compound & space group & system & method & result \\
\hline
LaH$_2$F & P6/mmm & +0.8% axial strain in the [11$\bar{2}$0] direction & DFT (PBEsol) & E$_{strain}$ 0.244 meV per atom; uniaxial stress (+ tensile, − compressive) 0.783 GPa \\
ordered In$_{0.5}$Ga$_{0.5}$As & Aem2 & -0.5% axial strain in the [001] direction & revPBE & E$_{strain}$ 0.112 meV per atom; uniaxial stress (+ tensile, − compressive) -0.237 GPa \\
Na2MoO4 & Fd-3m & +1% uniaxial strain along [001], other dimensions held & LAK & E$_{strain}$ 0.527 meV per atom; uniaxial stress (+ tensile, − compressive) 1.242 GPa \\
WMo$_3$S$_5$Se$_3$ & Pm & +2% axial strain in the [010] direction & PBE+D3(BJ) & E$_{strain}$ 4.334 meV per atom; uniaxial stress (+ tensile, − compressive) 3.740 GPa \\
CsTlBrF$_2$ & Imm2 & +2% axial strain in the [001] direction & MACE-MPA-0+D3(BJ) (machine-learned potential) & E$_{strain}$ 0.468 meV per atom; uniaxial stress (+ tensile, − compressive) 0.270 GPa \\
La3AgSiS7 & P63 & -0.5% biaxial strain in the (0001) plane & SevenNet-l3i5 (machine-learned potential) & E$_{strain}$ 0.341 meV per atom; average of the two in-plane principal stresses (tension taken as positive) -0.475 GPa \\
Al$_2$TaNbO$_8$ & Cm & +2.4% biaxial (010) strain at constant perpendicular cell length & DFT (PBE) & E$_{strain}$ 16.52 meV per atom; average of the two in-plane principal stresses (tension taken as positive) 8.824 GPa \\
Al$_3$PAs$_2$ & I$\bar{4}$m2 & -2.25% axial strain in the [100] direction & r2SCAN meta-GGA & E$_{strain}$ 4.504 meV per atom; uniaxial stress (+ tensile, − compressive) -2.936 GPa \\
Zn$_{10}$SSe$_8$Te & Cm & -3% biaxial (001) strain at constant perpendicular cell length & DFT (PBEsol) & E$_{strain}$ 21.31 meV per atom; average of the two in-plane principal stresses (tension taken as positive) -5.013 GPa \\
Ti3MoSi4 & Pmmm & -0.75% biaxial strain in the (010) plane & PET-OMat-S (machine-learned potential) & E$_{strain}$ 1.549 meV per atom; average of the two in-plane principal stresses (tension taken as positive) -2.301 GPa \\
ordered Zr$_{0.5}$Ti$_{0.5}$Te$_2$ & - & nanosheet, in-plane ε$_{xx}$ = ε$_{yy}$ = -0.75% & MACE-MPA-0 (machine-learned potential) & E$_{strain}$ 0.834 meV per atom; average in-plane stress (tensile positive) -0.418 N/m \\
YAlO$_3$ & Imma & biaxially strained by -2% in the (001) plane & MACE-MPA-0 (machine-learned potential) & E$_{strain}$ 9.492 meV per atom; average of the two in-plane principal stresses (tension taken as positive) -7.594 GPa \\
Mo2Ru3Ag3 & Amm2 & +5.4% shear strain between [001] and [010] & MACE-MPA-0 (machine-learned potential) & E$_{strain}$ 5.375 meV per atom; shear stress 2.126 GPa \\
GeSi2O6 & C2 & +0.8% biaxial strain in the (100) plane & DFT (PBEsol) & E$_{strain}$ 0.196 meV per atom; average of the two in-plane principal stresses (tension taken as positive) 0.647 GPa \\
MnFeCo6 & P4/mmm & +1.2% biaxial strain in the (100) plane & PET-OMat-S (machine-learned potential) & E$_{strain}$ 2.202 meV per atom; average of the two in-plane principal stresses (tension taken as positive) 1.763 GPa \\
CuZnS$_2$ & P$\bar{4}$m2 & +2% biaxial (110) strain at constant perpendicular cell length & SevenNet-l3i5 (machine-learned potential) & E$_{strain}$ 7.089 meV per atom; average of the two in-plane principal stresses (tension taken as positive) 2.882 GPa \\
Fe$_2$PtNi & Cmmm & biaxially strained by +3% in the (010) plane & MACE-MPA-0 (machine-learned potential) & E$_{strain}$ 14.63 meV per atom; average of the two in-plane principal stresses (tension taken as positive) 5.889 GPa \\
WSiC2 & P63mc & -4.5% uniaxial strain along [0001], other dimensions held & MACE-MPA-0 (machine-learned potential) & E$_{strain}$ 18.63 meV per atom; uniaxial stress (+ tensile, − compressive) -12.25 GPa \\
WSe$_2$ & - & nanosheet, in-plane ε$_{xx}$ = ε$_{yy}$ = +1% & DFT (PBEsol) & E$_{strain}$ 2.560 meV per atom; average in-plane stress (tensile positive) 1.458 N/m \\
Hf$_2$W$_2$AlC$_3$ & P$\bar{3}$m1 & biaxially strained by +3% in the (0001) plane & SevenNet-l3i5 (machine-learned potential) & E$_{strain}$ 19.50 meV per atom; average of the two in-plane principal stresses (tension taken as positive) 7.849 GPa \\
ordered Hg0.5Cd0.5Se0.25S0.25Te0.5 & Pmm2 & (001) in-plane biaxial strain of +0.5% & PET-OMat-S+D3(BJ) (machine-learned potential) & E$_{strain}$ 0.163 meV per atom; average of the two in-plane principal stresses (tension taken as positive) 0.171 GPa \\
ordered Sn$_{0.75}$Ge$_{0.25}$O$_2$ & C2/m & -4.5% strain along [100], no Poisson relaxation & rigid-ion Morse (force field) & E$_{strain}$ 24.37 meV per atom; uniaxial stress (+ tensile, − compressive) -15.83 GPa \\
BaPbSn$_2$O$_6$ & Amm2 & biaxially strained by -0.8% in the (001) plane & PET-OMat-S (machine-learned potential) & E$_{strain}$ 1.581 meV per atom; average of the two in-plane principal stresses (tension taken as positive) -2.216 GPa \\
AgBiI$_4$ & Imma & +3% [100]/[001] shear strain & DFT (PBE) & E$_{strain}$ 0.459 meV per atom; shear stress 0.115 GPa \\
NbMo & Cmm2 & -0.5% biaxial strain in the (001) plane & PET-OMAD-S (machine-learned potential) & E$_{strain}$ 0.668 meV per atom; average of the two in-plane principal stresses (tension taken as positive) -1.288 GPa \\
Na2TiMoO6 (sodium titanium molybdenum oxide) & R3 & biaxially strained by +3% in the (0001) plane, cell otherwise fixed & DFT-LDA & E$_{strain}$ 18.76 meV per atom; average of the two in-plane principal stresses (tension taken as positive) 8.381 GPa \\
WMoS2Se2 & P-6m2 & +3% biaxial strain in the (0001) plane, other dimensions held & DFT-LDA & E$_{strain}$ 25.70 meV per atom; average of the two in-plane principal stresses (tension taken as positive) 7.431 GPa \\
GeTi3O8 & P312 & -3% uniaxial strain along [0001] & DFT (PBEsol) & E$_{strain}$ 4.669 meV per atom; uniaxial stress (+ tensile, − compressive) -2.078 GPa \\
ordered Hf$_{0.5}$Zr$_{0.5}$Se$_2$ & P$\bar{3}$m1 & +2.4% [1$\bar{1}$00]/[11$\bar{2}$0] shear strain & PBE+D3(BJ) & E$_{strain}$ 2.057 meV per atom; shear stress 1.131 GPa \\
SrAg4PbO4 & C2 & +3% biaxial strain in the (010) plane, other dimensions held & MACE-MPA-0 (machine-learned potential) & E$_{strain}$ 11.37 meV per atom; average of the two in-plane principal stresses (tension taken as positive) 3.023 GPa \\
cubic Ca$_2$Ge & - & biaxially strained by +1.5% in the (001) plane & PET-OMat-S (machine-learned potential) & E$_{strain}$ 3.460 meV per atom; average of the two in-plane principal stresses (tension taken as positive) 1.166 GPa \\
Mg$_4$GeSiO$_8$ & P3m1 & -0.8% axial strain in the [0001] direction & rigid-ion Morse (force field) & E$_{strain}$ 0.614 meV per atom; uniaxial stress (+ tensile, − compressive) -2.200 GPa \\